{"formula": "ordered SnS1.5Te0.5", "sg": "P3m1", "case": "neutral sulfur monovacancy (site 1 of 3), simulation box of 24 atoms", "xc": "rev-vdW-DF2", "mean density of states in a window of roughly ±0.4 eV centred on E_F [states/eV per atom]": 0.283}
{"formula": "ordered TaW0.5Mo0.5C2", "sg": "Amm2", "case": "neutral tantalum monovacancy (site 1 of 2), simulation box of 24 atoms", "xc": "r²SCAN", "mean density of states in a window of roughly ±0.4 eV centred on E_F [states/eV per atom]": 0.390}
{"formula": "InAl3C3", "sg": "P-6m2", "case": "As substituting for C (4-fold site), 1 in 12", "xc": "LDA", "mean density of states in a window of roughly ±0.4 eV centred on E_F [states/eV per atom]": 0.242}
{"formula": "MoTiS4", "sg": "P-6m2", "xc": "optB88-vdW", "remark": "doubtful", "mean density of states in a window of roughly ±0.4 eV centred on E_F [states/eV per atom]": 0.199}
{"formula": "Nb2TiTaC2", "sg": "P3m1", "case": "tungsten dopant on a titanium site (site 1 of 2), 25% W-doped", "xc": "PBE", "mean density of states in a window of roughly ±0.4 eV centred on E_F [states/eV per atom]": 0.523}
{"formula": "SnGe3", "sg": "R3m", "case": "Si substituting for Ge (next to 4 Ge), under +0.5% of biaxial strain in the (0001) plane ({111} on the underlying cubic axes), 1 in 21", "xc": "LDA", "mean density of states in a window of roughly ±0.4 eV centred on E_F [states/eV per atom]": 0.090}
{"formula": "AlCuPt2", "sg": "P4/mmm", "case": "neutral aluminum antisite on the copper site, simulation box of 32 atoms", "xc": "PBE", "mean density of states in a window of roughly ±0.4 eV centred on E_F [states/eV per atom]": 0.215}
{"formula": "Ta3Hf2C5", "sg": "R-3m", "xc": "LDA", "mean density of states in a window of roughly ±0.4 eV centred on E_F [states/eV per atom]": 0.275}
{"formula": "TiAl", "sg": "C2/m", "xc": "PBEsol", "mean density of states in a window of roughly ±0.4 eV centred on E_F [states/eV per atom]": 0.666}
{"formula": "CoP3", "sg": "Im-3", "case": "Cu substituting for Co, 1 in 8", "xc": "PBE", "mean density of states in a window of roughly ±0.4 eV centred on E_F [states/eV per atom]": 0.208}
{"formula": "TaNb3Se8", "sg": "P2/m", "xc": "r²SCAN", "mean density of states in a window of roughly ±0.4 eV centred on E_F [states/eV per atom]": 0.610}
{"formula": "V4MoSi3", "sg": "I4/mcm", "xc": "PBEsol", "mean density of states in a window of roughly ±0.4 eV centred on E_F [states/eV per atom]": 0.712}
{"formula": "Ge7C", "sg": "P3m1", "case": "neutral carbon interstitial, simulation box of 32 atoms", "xc": "TPSS", "mean density of states in a window of roughly ±0.4 eV centred on E_F [states/eV per atom]": 0.157}
{"formula": "Al2Ti", "sg": "Cmmm", "case": "neutral aluminum monovacancy (site 3 of 3), simulation box of 36 atoms", "xc": "PBEsol", "mean density of states in a window of roughly ±0.4 eV centred on E_F [states/eV per atom]": 0.559}
{"formula": "CsCl-type ScMg", "case": "neutral magnesium monovacancy, simulation box of 32 atoms", "xc": "r²SCAN+D3(BJ)-ATM", "mean density of states in a window of roughly ±0.4 eV centred on E_F [states/eV per atom]": 1.068}
{"formula": "NbMoAl10", "sg": "P312", "case": "neutral Nb-on-Al antisite (site 1 of 5), 36-atom cell", "xc": "r²SCAN", "mean density of states in a window of roughly ±0.4 eV centred on E_F [states/eV per atom]": 0.293}
{"formula": "NbS2", "sg": "P63/mmc", "case": "neutral nitrogen interstitial, simulation box of 24 atoms", "xc": "r²SCAN+rVV10", "remark": "doubtful", "mean density of states in a window of roughly ±0.4 eV centred on E_F [states/eV per atom]": 0.433}
{"formula": "Pt4YLaSi4", "sg": "Cmmm", "case": "neutral platinum monovacancy (site 1 of 2), simulation box of 30 atoms", "xc": "PBE", "mean density of states in a window of roughly ±0.4 eV centred on E_F [states/eV per atom]": 0.391}
{"formula": "Ta10Ge3Si3", "sg": "Fmm2", "case": "neutral Ta vacancy (next to 2 Ge, 3 Si and 6 Ta), 32-atom cell", "xc": "AM05", "mean density of states in a window of roughly ±0.4 eV centred on E_F [states/eV per atom]": 0.370}
{"formula": "PtSe", "sg": "P42/mmc", "case": "antimony dopant on a selenium site, site fraction 1/16", "xc": "LDA", "mean density of states in a window of roughly ±0.4 eV centred on E_F [states/eV per atom]": 0.475}
{"formula": "MoTaS2Se2", "sg": "P3m1", "case": "phosphorus dopant on a selenium site (next to 3 Mo), site fraction 1/8", "xc": "rVV10", "mean density of states in a window of roughly ±0.4 eV centred on E_F [states/eV per atom]": 0.473}
{"formula": "B20 MnSi", "case": "neutral silicon antisite on the manganese site, simulation box of 32 atoms", "xc": "r²SCAN", "mean density of states in a window of roughly ±0.4 eV centred on E_F [states/eV per atom]": 0.507, "DOS spin polarization near E_F [%]": -23.59, "total spin magnetic moment of the cell [μ_B]": 24.71, "maximum atom-resolved spin moment [μ_B]": 1.970}
{"formula": "CoMoSi", "sg": "F-43m", "case": "niobium dopant on a molybdenum site, site fraction 1/8", "xc": "PBEsol", "remark": "doubtful", "mean density of states in a window of roughly ±0.4 eV centred on E_F [states/eV per atom]": 0.949, "DOS spin polarization near E_F [%]": 21.50}
{"formula": "Nb2C", "sg": "P-3m1", "case": "neutral hydrogen interstitial, 27-atom simulation cell, -1% equibiaxial strain parallel to (0001)", "xc": "PBEsol", "mean density of states in a window of roughly ±0.4 eV centred on E_F [states/eV per atom]": 0.439}
{"formula": "HgCa", "sg": "Cmmm", "case": "at a (110) biaxial strain of +1%", "xc": "vdW-DF-cx", "mean density of states in a window of roughly ±0.4 eV centred on E_F [states/eV per atom]": 0.599}
{"formula": "Ta6CN2", "sg": "P312", "case": "neutral tantalum monovacancy, simulation box of 27 atoms", "xc": "PBE", "mean density of states in a window of roughly ±0.4 eV centred on E_F [states/eV per atom]": 0.373}
{"formula": "NbWS4", "sg": "P-6m2", "case": "neutral Li interstitial, 24-atom cell", "xc": "vdW-DF-C09", "remark": "doubtful", "mean density of states in a window of roughly ±0.4 eV centred on E_F [states/eV per atom]": 0.286}
{"formula": "CaF2-type CoSi2", "case": "palladium dopant on a cobalt site, site fraction 1/8", "xc": "PBEsol", "mean density of states in a window of roughly ±0.4 eV centred on E_F [states/eV per atom]": 0.305}
{"formula": "CoNi3Si8", "sg": "Pm-3m", "case": "As substituting for Si, 6.25% As", "xc": "PBEsol", "mean density of states in a window of roughly ±0.4 eV centred on E_F [states/eV per atom]": 0.241}
{"formula": "Zn2SrPSb", "sg": "P3m1", "xc": "PBE+D3(BJ)", "mean density of states in a window of roughly ±0.4 eV centred on E_F [states/eV per atom]": 0.070}
{"formula": "tetragonal CsO2", "case": "rubidium dopant on a cesium site, site fraction 1/8", "xc": "LDA", "remark": "doubtful", "mean density of states in a window of roughly ±0.4 eV centred on E_F [states/eV per atom]": 1.310}
{"formula": "Ru2YSi2", "sg": "I4/mmm", "case": "germanium dopant on a silicon site, site fraction 1/10", "xc": "r²SCAN", "mean density of states in a window of roughly ±0.4 eV centred on E_F [states/eV per atom]": 0.463}